DFT results

free-standing 2H-MoS2 monolayer with Re at the S site was studied in r²SCAN+rVV10 (remark: a lower bound, as the guest's own compounds aren't counted; not checked against measurements), where its E_form (neutral, Mo-rich, hcp Re reservoir) equals 4.83 eV and its E_form (neutral, S-rich, hcp Re reservoir) equals 6.22 eV.

An unsupported 1.89-nm-thick nanosheet with (111) faces, made of Al3Sc (scandium trialuminide) (Pm-3m) (8 atomic layers, with 3.5 H atoms/nm² adsorbed in an ordered layer on the top face) was studied in PBEsol on rescaled r²SCAN geometries (remark: not checked against measurements), where its adsorption energy per H atom relative to ½ H2 (negative = bound, no ZPE) equals -0.51 eV.

Within r²SCAN+rVV10, the reaction Si-CH3 + NH3 → Si-NH2 + CH4 of one molecule with one Si-CH3 bond in hydrogenated amorphous silicon carbide (SiC:H) with 42% H (modelled as Si40C44H60) (at one 1.89 Å bond picked as typical, with the attacked Si bonded to 4 C, and the leaving C to 3 H and 1 Si at angles of 104°, 109° and 122° to the bond, before the molecule comes) (remark: the glass is a bond-switching model) is found to have an attacked-Si Bader charge of 2.79 e and a Bader charge q(C) of the leaving atom of -0.72 e.

The Pt_i defect in α-quartz silicon dioxide (charge +1, spin 1/2, about C2 symmetry, nucleus: Si with 4 O at 1.59 to 1.67 Å, 2.78 Å from the atom with the most spin, mean of 2 alike) was studied in HSE06 (remark: the isotropic part lacks core polarization), where its ²⁹Si isotropic hyperfine coupling constant equals 2.87 MHz and its ²⁹Si dipolar hyperfine coupling T (A∥ = a_iso + 2T) equals -0.44 MHz.

Within r²SCAN+rVV10, SiH3(NiPr2) adsorbed on bare AlN(10-10) (coverage 1.08 per nm², intact) (remark: not checked against measurements; at best metastable, as a reacted form is lower in r2SCAN+rVV10) is found to have an adsorption energy (negative if bound) of -1.64 eV.

Within LAK on r²SCAN geometries, an O atom (bonded to 2 In and 2 Ga; 3.10 Å from the defect) at an O vacancy holding one H (charge +1; as H on metal; the missing O was bonded to 2 In and 1 Ga; nearest metals In at 2.0 Å, In at 2.2 Å, Ga at 2.9 Å, Ga at 3.1 Å and Zn at 3.2 Å) in amorphous InGaZnO4 of low density (5.53 g/cm³) (remark: such values missed their lab check; a learned potential made the glass) is found to have a ¹⁷O C_Q of 2.86 MHz.

An inhibitor layer of butanethiol (bound by BuSH + Cl* → C4H9S* + HCl) on Si(100)-(2×1), with one Cl on each dimer atom (1.18 nm² cell) was studied in r²SCAN+rVV10 (remark: this method missed its lab check on layers' densities and losses; the full layer is unfavourable at 200 °C and 100 Pa; this layer may not form), where its saturation packing density, limited by available sites or by a loss of over 0.5 eV in energy gain relative to the first molecule equals 6.8 molecules per nm².

The reaction H2S(g) → S(surface) + H2(g) on initially clean Ni(111) after adsorption of 6.4 S atoms per nm² (0.62 nm² cell) was studied in r²SCAN+rVV10 (remark: this method missed its lab check; its electronic state is in doubt), where its cumulative average reaction energy up to this coverage, starting from zero equals -1.95 eV.

Within CCSD(T)//ωB97X-D3(BJ), gaseous GaHBr (name: bromohydridogallium) (remark: not checked against measurements) is found to have a vertical ionization potential of 8.41 eV, a first adiabatic ionization energy of 7.38 eV, a vertical EA of 1.56 eV, an electron affinity (adiabatic) of 2.09 eV and a first VDE of the corresponding monoanion of 2.54 eV.

Within r²SCAN (VASP), Ca on Ga's site at the extrinsic stacking fault on (111) in GaAs (F-43m) (charge -1) (remark: not checked against measurements; uncertain by about 0.005 eV from the potential step across the fault) is found to have a dopant segregation energy at the site closest to the fault plane, taken from the side of the polar fault with the lower dopant energy, negative values meaning segregation is favored of -0.110 eV and a minimum segregation energy over sites near the planar fault, for the side of the polar fault on which the defect has the lower energy, negative if bound to the fault of -0.114 eV.

Within ωB97X-D3(BJ), the gas-phase abstraction Pt(CH3)2(cod) + OH → Pt(CH2)(CH3)(cod) + H2O (cod: 1,5-cyclooctadiene) is found to have a length of the first reactant's carbon–hydrogen bond undergoing reaction of 1.10 Å, a Mayer bond order in reactant 1 of the C–H bond involved in the reaction of 0.96, a Hirshfeld atomic charge on platinum in reactant 1 of 0.36 e and a Hirshfeld atomic charge of the carbon at the reaction centre in the first reactant of -0.27 e.

Within PBE0-D3(BJ)/SMD//B3LYP-D4, Sn-O bond breaking by OH⁻(aq) in SnO2 modeled as a Sn(OH)3-OSn(OH)3 cluster (no further explicit waters, etchant at 1 mol/L, hydrolysis) (remark: this method missed its lab check; the metal has fewer neighbors than in many solids, so may react far more easily than its film; the metal may hold too few waters; with so few waters the separated reactants lie too high, so the etchant seems too reactive; ωB97M-V's barriers on metals are below measured ones; forms with a further bridge, which can be much lower, were left out) is found to have a Gibbs free energy of activation ΔG‡ at 25 °C for the greatest climb from the reactants or any previously reached minimum of 91.2 kJ mol⁻¹ and a log10 of the Eyring rate constant per bond (s⁻¹) at 25 °C and 1 M etchant of -3.2.

Within LAK + Boltzmann transport with a constant mean free path, Hf2Si (I4/mcm) (r2SCAN structure) (remark: not checked against measurements) is found to have an orbital magnetoresistance with the field perpendicular to the current (three-axis average, field × mean free path = 100 T nm) of 2.6 %, an orbital magnetoresistance with the field perpendicular to the current (three-axis average, field × mean free path = 1000 T nm) of 64 %, an orbital LMR at B × MFP = 100 T nm (mean of three axes) of 1.1 % and an orbital LMR at B × MFP = 1000 T nm (mean of three axes) of 17 %.

Within HSE06 (relaxed in HSE06), oxygen vacancy in amorphous In–Zn–O (In:Zn = 2:1) (mean over samples) (remark: a learned potential made the glass; not checked against measurements) is found to have an effective long-range hopping barrier with the deepest site as energy zero, charge +2 of 1.15 eV.

the aqueous cleavage of the Si-O bond of Si(CH3)3-OSiH3 (a cluster model of a low-k organosilicate) by F⁻ (3 further explicit waters, etchant at 1 mol/L, associative path) was studied in r²SCAN-D4/SMD//B3LYP-D4 (remark: this method missed its lab check), where its ΔGRC relative to isolated reactants (T = 25 °C) equals 32.8 kJ mol⁻¹, its first transition-state free energy referenced to the reactants at infinite separation (silicon–fluorine bond formation, 25 °C) equals 87.7 kJ mol⁻¹, its ΔG(INT) vs. separated reactants (adduct, 25 °C) equals 77.3 kJ mol⁻¹, its Gibbs energy at 25 °C of the second transition state, where the silicon–oxygen bond breaks, referenced to infinitely separated reactants equals 82.1 kJ mol⁻¹ and its G(product complex) − G(separated reactants) at 25 °C equals 47.5 kJ mol⁻¹.

The reaction O-H* + HBpin → O-B(pin)* + H2 (HBpin = pinacolborane) on amorphous Al2O3 surface bearing 7.2 OH groups per nm² (1.11 nm² cell, gas at 10 Pa) was studied in transition-state theory on optB88-vdW//r²SCAN+rVV10 (remark: r2SCAN+rVV10 missed its lab check on sticking probabilities; a higher saddle may lie on the way; includes a surface proton's move; one patch of a glass that a learned potential made; other bonds change too; the slab has a lower form), where its activation energy of the reaction from the adsorbed state, from the local Arrhenius slope at 250 °C equals 0.73 eV and its log k (base 10, k in s⁻¹) for the surface reaction from the adsorbed state at 250 °C equals 5.6.

A Zn atom (bonded to 4 O at 1.92 to 2.02 Å) in a-InGaZnO (In:Ga:Zn = 4:2:3) (defect-free, quenched sample 4) was studied in HSE06 on r²SCAN geometries (remark: such values missed their lab check; a learned potential made the glass), where its ⁶⁷Zn quadrupolar coupling constant C_Q equals 35.7 MHz.

Within optB88-vdW//rev-vdW-DF2, the reaction CH3CH2CH2CH3* → CH3CH2CH2CH2* + H* on Mo(110) (remark: the same calculation in rev-vdW-DF2 missed its lab check) is found to have an intrinsic activation energy of the surface step, from the adsorbed reactant of 0.83 eV and an ETS relative to the gas-phase reactant of 0.27 eV.

gaseous Rh(SiH3) (name: (silyl)rhodium) was studied in B2GP-PLYP-D3(BJ)//ωB97X-D3(BJ) (remark: not checked against measurements; spin-contaminated), where its vertical ionization potential equals 8.41 eV, its vertical EA equals 1.06 eV, its electron affinity (adiabatic) equals 1.31 eV and its first VDE of the corresponding monoanion equals 1.41 eV.

Within scalar-relativistic PBE0, a neutral K atom interacting with a neutral Ga atom in vacuum (lowest electronic state found, relative to the separate atoms) (remark: not checked against measurements) is found to have an energy relative to the separated atoms at R = 0.5 Å of 1122.9 eV, an energy relative to the separated atoms at R = 0.6 Å of 600.4 eV, an energy relative to the separated atoms at R = 0.7 Å of 348.0 eV, an energy relative to the separated atoms at R = 0.8 Å of 217.5 eV, an energy relative to the separated atoms at R = 0.9 Å of 142.8 eV and an energy relative to the separated atoms at R = 1 Å of 95.81 eV.

the aqueous cleavage of the Si-O bond of Si(OH)2-O in the ring Si(OH)2O(Si(OH)2O)2 (a cluster model of strained SiO2) by HF with H3O⁺ (3 further explicit waters, etchant at 1 mol/L, its parts already together, associative path) was studied in ωB97M-V/SMD//B3LYP-D4 (remark: this method missed its lab check; in ωB97M-V/SMD it lies below a neighboring minimum, so is no barrier from that side), where its Gibbs energy ΔG of transition state 2 (transfer of hydrogen) relative to the infinitely separated reactants at 25 °C equals 34.3 kJ mol⁻¹.

Within HSE06, O interstitial in amorphous In-Ga-Zn-O (In:Ga:Zn = 2:1:3) (mean over sites) (remark: a learned potential made the glass; not checked against measurements, and a related check on crystals missed; the RPA puts such levels lower in energy) is found to have a transition level (2-/0) below Ec of 0.75 eV.

the aqueous equilibrium [GeCl2(OH)2(H2O)] + Cl⁻ + H⁺ ⇌ [GeCl3(OH)] + 2 H2O was studied in r²SCAN-D4/SMD//B3LYP-D4 with no outer waters and a literature proton hydration energy (remark: not checked against measurements, and ωB97M-V/SMD's mean absolute error on binding constants is 8.1 log units), where its base-10 logarithm of the equilibrium constant at 25 °C equals 5.4.

A Cl atom (bonded to Al and 2 Ru of the surface) of reacted MoCl5 (split into Cl4Mo (on Al and Ru) and Cl (on Al and Ru)) on clean RuAl(110) surface (coverage 1.00 per nm²) was studied in r²SCAN ΔSCF on r²SCAN+rVV10 geometries (remark: its lab check passed, but had no case like this; other products may be lower), where its Fermi-referenced Cl 2p3/2 XPS binding energy calibrated to a single measured peak equals 198.96 eV.

Ni(CH3N(CH3)CH2C(CH3)O) adsorbed on Al/Ni-terminated NiAl(110) was studied in rev-vdW-DF2, where its net QTAIM charge on the adsorbate equals -0.77 e, its ΔΦ upon adsorption (1 adsorbate per 0.94 nm²) equals -1.42 eV and its largest harmonic frequency of the adsorbed species equals 3057 cm-1.

gaseous AlCl(NHtBu) (name: (tert-butylamido)chloroaluminium) was studied in CCSD(T)//ωB97X-D3(BJ) (remark: not checked against measurements), where its vertical ionization potential equals 7.92 eV, its AIE (cation rearranges) equals 6.59 eV, its vertical EA equals 1.26 eV, its electron affinity (adiabatic) equals 1.76 eV and its first VDE of the corresponding monoanion equals 2.21 eV.

gaseous SiHCl⁻ (doublet, anion of: chlorosilylene) was studied in ωB97X-D3(BJ), where its zero-point energy correction equals 0.189 eV.

Within r²SCAN-D4//ωB97X-D3(BJ), the gas-phase ion-pair formation e⁻ + AlH(vinyl) → Al(vinyl)⁺ + H⁻ + e⁻ (remark: not checked against measurements) is found to have an Eth (thermochemical, 0 K) of 9.11 eV.

Within r²SCAN with semicore states, an In atom (bonded to 6 O at 2.13 to 2.26 Å) in amorphous In-Zn oxide (In:Zn = 1:1) (defect-free, quenched sample 2) (remark: such values missed their lab check, which had only other elements; a learned potential made the glass) is found to have a ¹¹⁵In quadrupole coupling C_Q (eQV_zz/h) of -161 MHz.

Within HISS, regular Al-O bond near the a-Al2O3/a-SiO2 interface (0.6 Å into the amorphous Al2O3 from interface 1, total charge 0, reaction: Al-O + H2O → Al-OH + H-O) (remark: one path at one site in one model; the bonds that change differ from those named; an end point may not be fully relaxed; not checked against measurements) is found to have an initial-state energy, EIS, with the lone neutral site and H2O in the gas phase as the energy zero of -1.12 eV.

wurtzite GaN with 58.3% Sc on the cation sublattice (stress-free, one quasi-random Sc28Ga20N48 cell) was studied in r2SCAN (remark: not checked against measurements), where its static dielectric constant perpendicular to c at fixed strain equals 11.46 and its εzz (static, z ∥ c) at constant strain equals 18.82.

the manganese impurity at a Σ13 (431)/[-111] symmetric tilt grain boundary in face-centered cubic copper (substituting for Cu, 1.02 solute atoms per nm²) was studied in LDA + Landauer transport (remark: the same calculation in r2SCAN missed its lab check on pure metals' clean boundaries; the functionals differ widely on the added resistance; what a magnetic solute adds depends strongly on the functional; may not be converged), where its solute contribution to the specific grain boundary resistance equals 0.035 fΩ m², its RA product equals 0.172 fΩ m², its electron reflection coefficient R (mean) equals 16.6 % and its Landauer–Büttiker conductance per unit area equals 0.9667 ×10¹⁵ S/m².